Relaxed structures from a DFT study of these cases:
- N on O's site with added H near the interface of amorphous Al2O3 on amorphous In3GaZn2O8
- N on O's site near the interface of amorphous Al2O3 on amorphous In3GaZn2O8

They can include metastable forms and reference structures, such as a clean host or a free molecule. Learned potentials proposed many of the starting structures, and made any amorphous part.

A periodic cell (Al52Ga10HIn30NO157Zn20, charge +4, net moment 2 μB), relaxed in r2SCAN:
271
Lattice="11 0 0 0 11 0 0 0 26.1985" pbc="T T T"
O 0.38 10.035 0.239
In 8.265 3.336 0.326
O 7.551 9.32 0.276
In 2.533 3.666 0.437
Zn 6.821 0.083 0.635
Zn 3.523 0.326 0.702
O 5.6 7.06 0.674
O 9.281 5.011 0.867
Ga 5.736 5.128 0.982
In 9.457 9.072 0.968
O 5.961 3.046 1.144
In 0.093 6.009 1.125
In 3.545 7.376 1.147
O 3.834 5.138 1.312
O 1.395 7.681 1.291
Zn 10.954 2.645 1.605
O 3.269 9.66 1.722
O 3.231 2.102 1.819
O 9.125 2.175 1.862
Zn 1.34 9.649 1.987
O 0.894 4.238 2.303
O 9.686 7.335 2.288
O 5.901 0.035 2.357
O 0.845 0.88 2.51
O 6.646 5.473 2.63
Zn 8.555 5.602 2.564
O 8.99 10.331 2.607
In 5.271 1.997 2.783
Zn 3.899 5.001 3.251
O 4.084 7.096 3.272
Ga 10.388 0.201 3.412
Ga 2.305 1.664 3.388
In 4.354 9.621 3.474
Zn 8.689 2.637 3.652
O 0.254 9.507 3.787
In 7.362 10.555 3.931
O 9.314 4.455 4.018
Ga 10.099 7.887 3.987
O 3.647 0.572 4.099
O 4.678 3.487 4.113
O 6.151 8.905 4.101
O 7.015 1.699 4.226
In 6.252 6.82 4.205
In 0.495 4.528 4.356
Zn 2.452 7.132 4.509
O 9.934 1.4 4.696
O 2.556 5.217 4.682
O 0.456 6.864 4.703
O 1.673 2.642 4.824
O 8.488 7.399 4.796
O 3.157 8.833 5.137
Zn 1.428 9.672 5.363
In 6.132 3.022 5.608
O 6.726 5.046 5.572
O 8.374 10.139 5.791
Zn 3.76 0.602 6.077
In 8.8 4.872 6.061
In 3.036 4 6.218
Zn 1.127 1.67 6.415
O 10.877 4.68 6.382
O 5.84 7.317 6.351
H 10.202 9.342 6.411
In 9.04 0.994 6.542
O 4.383 2.381 6.583
O 8.014 2.915 6.696
Zn 10.958 6.672 6.74
In 7.839 8.249 6.676
O 0.066 8.979 6.685
O 5.167 10.487 6.745
O 2.022 10.893 6.731
In 4.321 8.602 6.93
O 2.676 6.809 6.96
Zn 5.884 5.602 7.289
O 9.051 6.605 7.381
O 10.82 0.976 7.637
O 1.919 2.99 7.695
N 1.71 6.864 7.751
O 4.226 4.758 7.965
Ga 0.564 10.285 8.124
O 8.213 0.791 8.433
In 6.346 10.902 8.377
O 7.009 8.879 8.459
In 3.883 2.682 8.708
O 5.847 1.899 8.932
In 7.696 2.934 8.895
O 6.814 4.958 8.891
O 3.871 8.455 8.927
O 9.986 9.591 9.037
In 0.348 3.26 9.108
O 9.454 4.065 9.228
Zn 8.608 5.836 9.166
Zn 2.208 7.648 9.66
O 1.541 9.904 9.678
O 3.108 1.123 9.773
In 4.844 5.297 10.031
In 3.701 10.192 10.071
In 9.251 0.24 10.204
O 10.723 1.672 10.408
O 1.853 3.939 10.354
Ga 10.221 8.346 10.397
O 5.83 10.425 10.396
O 8.654 7.269 10.491
In 6.819 8.46 10.497
Zn 1.363 0.706 10.605
O 0.574 7.151 10.594
O 4.546 3.347 10.711
O 7.891 1.829 10.87
O 3.227 6.47 10.906
Zn 5.88 1.763 10.989
O 6.009 6.598 11.127
Ga 2.93 3.002 11.635
O 9.73 9.68 11.655
In 1.396 5.528 11.82
In 9.192 2.878 12.07
O 3.644 9.524 12.057
O 2.072 1.476 12.245
Zn 8.132 6.322 12.186
O 10.782 4.114 12.319
In 4.476 7.457 12.327
O 7.875 4.513 12.541
O 6.25 8.7 12.589
O 5.199 1.321 12.717
O 2.9 4.362 12.838
Zn 5.412 10.439 12.851
O 10.036 1.367 13.324
Ga 9.881 9.056 13.381
O 8.664 7.63 13.505
Ga 0.861 1.47 13.614
In 2.41 9.426 13.705
O 0.568 8.425 13.775
O 0.819 5.775 13.934
O 3.411 7.511 14.019
Al 10.932 4.299 14.066
Ga 5.847 2.104 14.223
O 5.649 3.941 14.245
Al 7.488 4.255 14.263
O 7.694 2.426 14.355
Zn 3.824 4.558 14.42
O 1.357 0.001 14.568
In 7.094 8.517 14.604
O 0.917 2.967 14.673
O 6.253 10.433 14.669
O 9.394 4.553 14.899
O 9.357 9.964 14.896
Al 0.678 7.122 14.983
In 9.09 1.095 15.245
O 7.246 5.735 15.334
O 3.019 9.369 15.737
O 5.212 1.586 15.916
Al 8.941 5.954 15.94
O 10.144 7.268 15.887
Al 3.613 7.631 15.895
O 5.588 7.692 15.939
O 4.024 5.784 15.962
O 1.878 6.868 16.209
Al 6.074 0.058 16.293
O 2.978 3.54 16.25
Al 1.799 10.539 16.296
Al 1.19 2.667 16.439
Al 5.753 5.859 16.407
Al 9.711 8.973 16.375
O 10.364 2.087 16.639
O 8.019 8.499 16.64
Al 2.34 5.194 16.721
O 7.754 0.407 16.781
O 2.01 1.174 16.872
Al 4.504 2.882 16.948
O 0.26 9.723 16.94
O 0.617 4.302 17.064
O 5.723 4.171 17.205
O 5.441 9.85 17.41
Al 9.754 3.549 17.454
O 8.857 5.118 17.491
Al 6.49 8.283 17.506
O 8.016 2.851 17.844
O 3.812 7.755 17.872
O 6.599 6.408 17.966
Al 7.244 4.427 18.109
O 2.547 10.269 18.203
Al 7.865 1.198 18.359
O 4.165 2.03 18.431
Al 4.04 9.407 18.369
O 2.517 5.293 18.466
Al 2.506 1.144 18.696
Al 0.794 9.594 18.675
O 1.383 2.552 18.864
Al 2.681 6.953 18.966
Al 1.083 4.353 19.103
O 6.428 0.579 19.196
O 10.146 3.468 19.235
O 1.298 7.987 19.193
O 6.782 8.544 19.261
O 10.105 9.054 19.263
O 9.284 0.85 19.367
O 0 5.723 19.494
O 0.727 0.163 19.581
Al 10.842 1.822 19.568
Al 7.182 6.816 19.69
Al 5.019 1.529 19.929
O 7.47 4.722 19.867
Al 10.632 7.416 19.942
Al 9.393 5.026 20.012
O 8.885 6.796 20.076
O 4.488 9.347 20.162
Al 6.345 9.98 20.314
Al 9.442 10.319 20.265
O 3.322 0.862 20.377
O 3.405 6.771 20.556
O 5.857 2.824 20.915
O 1.822 4.287 20.895
O 5.906 6.386 20.873
O 7.942 10.171 21.095
O 0.381 1.851 21.306
Al 6.093 4.631 21.27
Al 4.793 7.755 21.297
O 5.515 0.338 21.415
Al 0.897 0.137 21.45
Al 3.746 10.477 21.475
Al 2.933 5.466 21.631
O 2.049 9.797 21.578
O 9.749 4.63 21.714
O 0.127 7.374 21.666
O 10.37 10.336 21.758
Al 1.385 3.029 22.048
O 6.133 8.753 22
Al 6.426 1.672 22.202
O 4.355 4.55 22.191
Al 1.697 8.096 22.399
Al 0.151 5.674 22.539
O 8.121 2.068 22.608
O 3.605 8.2 22.619
Al 7.576 9.446 22.657
Al 8.695 3.793 22.85
O 7.145 4.715 22.792
O 1.904 6.255 22.817
O 2.774 2.316 22.937
O 0.667 3.963 23.287
O 3.912 10.827 23.317
Al 4.14 3.318 23.44
O 0.936 0.374 23.48
O 9.007 8.777 23.5
Al 10.469 9.931 23.451
O 5.587 2.297 23.648
O 7.05 10.905 23.651
Al 2.589 0.808 23.867
O 0.775 8.762 23.893
O 10.119 5.795 24.01
Al 8.374 1.202 24.187
Al 6.567 5.62 24.216
O 5.038 6.351 24.173
Al 4.121 7.791 24.228
Al 5.368 10.663 24.302
Al 9.315 7.262 24.433
O 9.227 3.312 24.505
O 9.769 0.199 24.626
Al 10.89 4.022 24.836
O 5.364 8.982 24.845
O 7.611 6.95 24.851
O 4.015 3.316 25.22
Al 0.435 0.678 25.361
O 2.827 7.964 25.415
Al 5.657 2.499 25.548
O 2.254 0.756 25.566
O 7.42 1.639 25.635
O 6.566 4.442 25.553
Al 1.078 8.397 25.632
O 5.123 0.659 25.783
O 1.08 4.927 25.844
O 10.34 7.687 25.835
Al 6.544 8.051 25.789
O 0.275 2.417 25.877

A periodic cell (Al52Ga10HIn30NO157Zn20, charge +4, net moment 2 μB), relaxed in r2SCAN:
271
Lattice="11 0 0 0 11 0 0 0 26.1985" pbc="T T T"
O 0.325 10.054 0.244
O 7.558 9.376 0.292
In 8.283 3.322 0.402
In 2.599 3.815 0.554
Zn 6.793 0.116 0.685
Zn 3.505 0.406 0.708
O 5.628 7.135 0.692
O 9.221 5.016 0.994
Ga 5.823 5.243 1.039
In 0.03 6.041 1.041
In 9.435 9.071 1.032
In 3.528 7.439 1.095
O 6.028 3.102 1.219
O 1.354 7.698 1.207
O 3.934 5.22 1.393
Zn 0.029 2.629 1.59
O 3.275 9.743 1.703
O 3.299 2.15 1.855
Zn 1.366 9.649 1.95
O 9.206 2.197 1.956
O 0.96 4.27 2.206
O 5.934 0.033 2.433
O 9.692 7.327 2.357
O 0.883 0.919 2.498
Zn 8.6 5.54 2.737
O 8.991 10.311 2.73
O 6.664 5.642 2.768
In 5.312 2.04 2.853
O 3.953 7.334 3.163
Ga 10.434 0.221 3.404
Ga 2.361 1.634 3.388
Zn 4.197 5.284 3.352
In 4.346 9.541 3.476
O 0.343 9.532 3.729
Zn 8.854 2.693 3.761
Ga 10.209 7.965 4
In 7.345 10.601 4.04
O 3.724 0.582 4.123
O 7.103 1.8 4.181
O 4.791 3.632 4.207
O 9.507 4.507 4.213
In 0.678 4.638 4.246
O 6.084 8.997 4.44
In 6.638 6.945 4.498
Zn 2.618 7.193 4.646
O 2.678 5.287 4.678
O 0.547 6.899 4.721
O 10.083 1.373 4.768
O 1.763 2.708 4.768
O 8.637 7.809 4.96
O 3.22 8.907 5.286
Zn 1.405 9.593 5.402
In 6.315 3.111 5.61
O 7.103 5.088 5.643
In 3.288 3.905 6.046
O 5.218 6.755 6.043
Zn 3.757 0.462 6.091
O 7.949 10.491 6.098
Zn 1.161 1.696 6.34
O 0.188 4.727 6.367
In 9.023 4.785 6.41
O 4.561 2.254 6.52
In 9.182 1.044 6.629
O 1.929 10.947 6.65
O 8.132 2.853 6.718
Zn 0.174 6.913 6.709
O 10.938 9.039 6.652
In 4.67 8.47 6.938
H 0.761 4.215 6.98
In 8.756 8.636 6.98
O 2.732 6.78 7.176
Zn 5.982 5.56 7.334
O 4.702 10.481 7.447
O 9.401 6.621 7.463
O 1.958 3.058 7.59
O 10.924 1.065 7.757
O 4.304 4.591 7.947
N 1.749 6.896 7.925
O 6.886 8.639 7.943
Ga 0.522 10.24 8.034
In 6.573 10.825 8.261
O 8.358 0.8 8.565
In 3.992 2.496 8.607
O 7.179 4.939 8.652
In 7.779 2.934 8.932
O 9.686 3.967 8.883
O 5.956 1.812 8.969
O 4.297 8.116 9.021
O 9.817 9.502 8.986
In 0.452 2.925 9.195
Zn 8.889 5.762 9.218
O 1.6 9.713 9.502
O 3.123 0.968 9.663
In 3.871 10.056 9.736
Zn 1.776 7.771 9.792
In 4.074 5.298 9.929
In 6.357 8.043 9.941
O 6.019 10.143 10.258
In 9.233 0.248 10.383
O 1.826 3.985 10.353
O 8.316 7.229 10.4
Ga 9.87 8.28 10.413
O 10.916 1.392 10.499
O 4.429 3.307 10.629
O 0.131 6.991 10.578
Zn 1.558 0.441 10.686
O 7.937 1.946 10.914
O 5.6 6.329 10.91
Zn 5.875 1.885 10.958
O 2.788 6.616 10.963
Ga 2.879 3.02 11.647
O 9.698 9.643 11.679
In 1.149 5.499 11.856
O 3.642 9.509 11.884
Zn 7.784 6.496 12.198
O 2.122 1.468 12.263
In 4.341 7.378 12.259
In 8.966 2.905 12.39
O 10.7 3.989 12.411
O 5.346 1.169 12.614
O 7.759 4.656 12.636
O 6.201 8.351 12.57
Zn 5.554 10.245 12.578
O 2.879 4.443 12.781
O 10.004 1.3 13.343
Ga 9.882 9.024 13.415
O 8.666 7.611 13.542
Ga 0.837 1.457 13.583
In 2.468 9.446 13.637
O 0.592 8.414 13.738
O 0.737 5.742 13.963
O 3.362 7.518 13.999
Ga 5.837 1.992 14.155
Al 10.886 4.257 14.164
O 7.697 2.433 14.28
O 5.567 3.828 14.26
Al 7.348 4.28 14.314
Zn 3.761 4.51 14.413
O 1.361 10.977 14.51
In 7.023 8.44 14.579
O 6.254 10.386 14.573
O 0.901 2.92 14.69
O 9.378 9.952 14.921
O 9.344 4.5 14.995
Al 0.67 7.131 14.97
In 9.102 1.057 15.274
O 7.182 5.731 15.375
O 3.028 9.376 15.702
O 5.204 1.538 15.866
O 3.987 5.773 15.931
O 10.14 7.257 15.888
Al 3.584 7.631 15.871
Al 8.898 5.973 15.959
O 5.545 7.681 15.956
Al 6.058 0.001 16.214
O 2.961 3.528 16.242
O 1.862 6.876 16.2
Al 1.788 10.52 16.245
Al 9.696 8.949 16.388
Al 1.182 2.65 16.478
Al 5.688 5.863 16.451
O 8 8.45 16.625
O 10.347 2.075 16.663
Al 2.309 5.192 16.703
O 7.717 0.402 16.75
O 2.008 1.144 16.837
Al 4.497 2.848 16.91
O 0.261 9.708 16.915
O 0.587 4.321 17.003
O 5.689 4.16 17.207
Al 9.727 3.58 17.409
O 5.438 9.843 17.386
O 8.823 5.15 17.523
Al 6.474 8.277 17.507
O 7.99 2.862 17.807
O 3.791 7.752 17.863
O 6.548 6.404 17.99
Al 7.211 4.431 18.119
O 2.543 10.259 18.191
Al 7.832 1.206 18.33
O 4.153 2.007 18.403
O 2.487 5.297 18.446
Al 4.034 9.405 18.351
Al 0.789 9.599 18.649
Al 2.489 1.126 18.67
O 1.363 2.563 18.769
Al 2.657 6.955 18.955
Al 1.065 4.36 19.099
O 6.408 0.595 19.19
O 10.136 3.483 19.198
O 1.276 7.993 19.182
O 10.084 9.069 19.227
O 9.264 0.855 19.325
O 6.765 8.555 19.258
O 0.725 0.182 19.532
Al 10.822 1.83 19.511
O 10.989 5.732 19.494
Al 7.159 6.824 19.699
Al 4.996 1.548 19.927
O 7.442 4.725 19.875
Al 10.61 7.43 19.926
Al 9.37 5.036 19.986
O 8.866 6.807 20.051
O 4.472 9.367 20.147
Al 9.413 10.329 20.236
Al 6.322 10.001 20.303
O 3.288 0.887 20.374
O 3.389 6.776 20.542
O 5.819 2.845 20.931
O 1.834 4.274 20.867
O 5.887 6.403 20.887
O 7.919 10.202 21.083
O 0.389 1.87 21.248
Al 6.067 4.648 21.294
Al 4.77 7.774 21.285
Al 0.892 0.155 21.407
O 5.487 0.365 21.408
Al 3.732 10.499 21.471
Al 2.911 5.476 21.625
O 2.035 9.812 21.564
O 9.718 4.653 21.691
O 0.093 7.407 21.651
O 10.361 10.36 21.712
Al 1.375 3.038 22.032
O 6.105 8.785 21.99
Al 6.399 1.694 22.227
O 4.33 4.58 22.226
Al 1.666 8.113 22.387
Al 0.098 5.702 22.53
O 8.094 2.128 22.614
O 3.581 8.213 22.603
Al 7.535 9.503 22.652
O 7.116 4.756 22.818
O 1.859 6.265 22.792
Al 8.678 3.855 22.868
O 2.75 2.355 22.971
O 0.616 3.969 23.253
O 3.896 10.859 23.321
O 0.913 0.394 23.449
Al 10.438 9.969 23.412
Al 4.114 3.357 23.488
O 8.969 8.829 23.475
O 7.016 10.98 23.632
O 5.564 2.336 23.683
Al 2.558 0.825 23.864
O 0.728 8.783 23.88
O 10.05 5.838 23.971
Al 8.37 1.276 24.195
Al 6.544 5.66 24.246
O 5.015 6.397 24.209
Al 4.123 7.854 24.214
Al 5.349 10.739 24.323
Al 9.279 7.314 24.402
O 9.206 3.329 24.523
O 9.744 0.227 24.589
Al 10.916 3.922 24.832
O 7.586 7.003 24.848
O 5.364 9.045 24.842
O 4.01 3.368 25.277
Al 0.403 0.66 25.351
O 2.81 8.031 25.379
O 2.22 0.736 25.559
Al 5.665 2.572 25.596
O 6.572 4.489 25.596
Al 1.04 8.426 25.617
O 7.424 1.67 25.671
O 5.124 0.721 25.818
O 1.057 4.904 25.816
O 10.281 7.71 25.833
Al 6.548 8.117 25.789
O 0.211 2.379 25.861

A periodic cell (Al52Ga10HIn30NO157Zn20, charge +4, net moment 2 μB), relaxed in r2SCAN:
271
Lattice="11 0 0 0 11 0 0 0 26.1985" pbc="T T T"
O 0.288 10.056 0.226
O 7.52 9.378 0.268
In 8.261 3.326 0.368
In 2.558 3.796 0.546
Zn 6.771 0.124 0.675
Zn 3.484 0.412 0.692
O 5.59 7.118 0.668
O 9.177 5.035 0.948
Ga 5.78 5.227 1.038
In 9.392 9.067 1.021
In 0 6.033 1.074
In 3.487 7.415 1.065
O 6 3.119 1.207
O 1.316 7.698 1.205
O 3.889 5.207 1.378
Zn 10.995 2.636 1.588
O 3.229 9.738 1.656
O 3.257 2.14 1.847
O 9.17 2.164 1.901
Zn 1.323 9.663 1.93
O 0.905 4.269 2.238
O 5.891 0.06 2.403
O 9.631 7.332 2.35
O 0.844 0.912 2.489
Zn 8.524 5.556 2.68
O 8.926 10.308 2.709
In 5.276 2.053 2.84
O 6.599 5.669 2.787
O 3.873 7.318 3.137
Zn 4.138 5.26 3.345
Ga 10.373 0.222 3.367
Ga 2.329 1.616 3.387
In 4.293 9.544 3.419
Zn 8.757 2.661 3.693
O 0.278 9.528 3.701
Ga 10.143 7.968 3.998
In 7.291 10.604 4.04
O 3.685 0.551 4.117
O 9.393 4.469 4.105
O 7.04 1.786 4.192
O 4.764 3.63 4.175
In 0.599 4.559 4.303
O 6.037 8.986 4.315
In 6.634 6.972 4.53
Zn 2.412 7.184 4.45
O 9.971 1.351 4.731
O 2.637 5.28 4.679
O 0.463 6.88 4.699
O 1.731 2.668 4.773
O 8.596 7.835 4.984
O 3.079 8.871 5.181
Zn 1.287 9.608 5.396
In 6.237 3.109 5.618
O 7.035 5.085 5.705
Zn 3.737 0.51 6.093
In 3.163 3.959 6.134
O 7.842 10.465 6.137
In 9.03 4.711 6.283
O 5.559 7.068 6.327
Zn 1.153 1.71 6.356
O 0.1 4.62 6.357
O 4.5 2.274 6.492
In 9.134 1.029 6.612
O 1.927 10.919 6.648
O 8.051 2.846 6.746
Zn 0.112 6.627 6.709
O 10.878 9.062 6.671
In 4.31 8.514 6.852
In 8.768 8.608 7.024
O 2.71 6.74 7.084
Zn 6.057 5.589 7.39
O 9.285 6.558 7.469
O 4.665 10.455 7.465
O 10.902 1.084 7.719
O 2.066 2.933 7.656
N 1.729 6.874 7.844
O 4.363 4.617 7.919
Ga 0.559 10.25 8.033
In 6.581 10.776 8.218
O 7.247 8.773 8.44
O 8.368 0.776 8.558
In 4.004 2.54 8.599
O 5.939 1.76 8.894
In 7.745 2.874 8.956
In 0.407 3.038 9.041
O 9.555 3.981 8.951
O 6.9 4.881 9.006
O 3.905 8.27 8.967
O 10.009 9.535 9.089
Zn 8.71 5.749 9.197
H 4.636 7.738 9.459
O 1.676 9.827 9.516
Zn 2.123 7.65 9.755
In 3.877 10.227 9.835
O 3.17 1.151 9.883
In 4.806 5.173 9.982
In 9.301 0.248 10.341
O 1.747 3.813 10.415
O 5.556 7.033 10.392
O 5.98 10.35 10.354
O 10.853 1.552 10.482
Ga 10.222 8.292 10.45
In 7.058 8.438 10.536
Zn 1.445 0.508 10.623
O 8.749 7.102 10.599
O 4.579 3.262 10.67
O 0.571 7.151 10.771
Zn 5.902 1.609 10.915
O 7.918 1.846 10.933
O 3.135 6.319 10.923
Ga 2.94 2.835 11.539
O 9.624 9.609 11.693
In 1.402 5.399 11.842
O 3.66 9.529 11.909
In 4.407 7.478 12.17
O 2.096 1.335 12.274
In 8.985 2.87 12.336
O 10.433 4.418 12.387
Zn 8.901 6.053 12.36
O 7.72 4.585 12.579
O 6.274 8.486 12.562
O 5.269 1.218 12.676
O 2.851 4.152 12.821
Zn 5.472 10.317 12.777
O 10.009 1.314 13.32
Ga 9.916 9.046 13.437
Ga 0.847 1.433 13.59
O 8.79 7.557 13.569
In 2.459 9.462 13.635
O 0.614 8.415 13.752
O 3.457 7.55 13.949
O 0.9 5.727 13.998
Al 10.875 4.348 14.146
Ga 5.838 2.071 14.165
O 7.707 2.449 14.304
O 5.594 3.892 14.281
Al 7.38 4.311 14.299
Zn 3.753 4.496 14.388
O 1.317 10.958 14.543
O 0.823 2.946 14.627
In 7.071 8.346 14.559
O 6.284 10.311 14.613
O 9.326 4.61 14.948
O 9.364 9.947 14.934
Al 0.703 7.132 14.98
In 9.091 1.063 15.265
O 7.181 5.776 15.354
O 3.04 9.387 15.686
Al 3.611 7.641 15.845
O 5.212 1.539 15.858
O 3.983 5.77 15.897
O 10.19 7.258 15.917
O 5.55 7.679 15.943
Al 8.881 6.042 15.992
O 2.943 3.525 16.215
O 1.896 6.912 16.208
Al 6.066 10.997 16.215
Al 1.793 10.522 16.263
Al 1.159 2.669 16.422
Al 5.68 5.851 16.428
Al 9.712 8.943 16.403
O 10.33 2.1 16.634
O 8.027 8.355 16.613
Al 2.309 5.203 16.679
O 7.727 0.383 16.756
O 1.978 1.165 16.826
Al 4.48 2.845 16.896
O 0.262 9.718 16.923
O 0.579 4.33 16.977
O 5.677 4.156 17.192
Al 9.715 3.582 17.418
O 5.444 9.837 17.38
O 8.806 5.146 17.513
Al 6.469 8.263 17.494
O 7.976 2.859 17.803
O 3.806 7.756 17.854
O 6.533 6.393 17.979
Al 7.193 4.428 18.115
O 2.541 10.27 18.166
Al 7.824 1.205 18.33
Al 4.033 9.41 18.341
O 4.137 2.01 18.389
O 2.484 5.3 18.426
Al 2.469 1.142 18.665
Al 0.786 9.605 18.653
O 1.35 2.574 18.785
Al 2.657 6.96 18.934
Al 1.066 4.366 19.094
O 6.395 0.595 19.178
O 10.117 3.483 19.195
O 1.274 7.996 19.17
O 6.763 8.552 19.242
O 10.076 9.07 19.214
O 9.258 0.855 19.319
O 0.724 0.19 19.53
Al 10.813 1.835 19.516
O 10.977 5.732 19.47
Al 7.147 6.819 19.691
Al 4.982 1.547 19.914
O 7.43 4.727 19.868
Al 10.603 7.428 19.911
Al 9.36 5.037 19.981
O 8.857 6.807 20.036
O 4.46 9.37 20.134
Al 9.399 10.325 20.228
Al 6.309 9.997 20.294
O 3.278 0.888 20.36
O 3.376 6.776 20.527
O 5.801 2.848 20.913
O 1.813 4.286 20.863
O 5.872 6.404 20.875
O 7.904 10.2 21.073
O 0.365 1.875 21.252
Al 6.046 4.649 21.285
Al 4.754 7.774 21.274
Al 0.874 0.161 21.414
O 5.474 0.366 21.395
O 2.017 9.816 21.549
Al 3.716 10.501 21.461
Al 2.895 5.485 21.617
O 0.081 7.406 21.635
O 9.707 4.654 21.685
O 10.345 10.354 21.703
Al 1.353 3.047 22.028
O 6.09 8.785 21.973
Al 6.374 1.701 22.214
O 4.31 4.579 22.211
Al 1.647 8.12 22.377
Al 0.086 5.708 22.527
O 8.07 2.127 22.601
O 3.562 8.223 22.587
Al 7.516 9.501 22.642
O 7.098 4.757 22.803
O 1.847 6.276 22.786
Al 8.657 3.854 22.855
O 2.729 2.356 22.955
O 0.609 3.982 23.254
O 3.876 10.864 23.307
O 0.895 0.393 23.434
Al 10.414 9.966 23.404
Al 4.088 3.361 23.478
O 8.947 8.825 23.466
O 6.992 10.974 23.623
O 5.54 2.345 23.666
Al 2.538 0.829 23.854
O 0.703 8.781 23.869
O 10.036 5.843 23.965
Al 8.34 1.269 24.18
Al 6.516 5.659 24.232
O 4.987 6.396 24.177
Al 4.089 7.848 24.199
Al 5.324 10.735 24.314
Al 9.251 7.311 24.4
O 9.189 3.336 24.505
O 9.722 0.233 24.57
Al 10.891 3.943 24.827
O 7.555 7.003 24.833
O 5.326 9.04 24.831
Al 0.377 0.668 25.343
O 3.977 3.366 25.265
O 2.77 8.012 25.36
O 2.192 0.74 25.546
O 7.393 1.676 25.649
Al 5.639 2.58 25.579
O 6.536 4.485 25.576
Al 1.002 8.418 25.61
O 5.097 0.728 25.799
O 1.026 4.913 25.831
O 10.249 7.71 25.829
Al 6.512 8.112 25.777
O 0.194 2.39 25.853
